First-principles data

compound & space group & system & theory & result & observed \\
\hline
MnFePtNi5 & Imma & - & PBE & mean atomic volume 12.0 Å³/atom & - \\
GaN & - & biaxial ε$_∥$ = +2.4%, (10$\bar{1}$0) plane & GW (G0W0 from PBEsol) & calculated band gap E$_g$ 2.36 eV & unstrained GaN (wurtzite, P63mc): band gap 3.44 eV (300 K) \\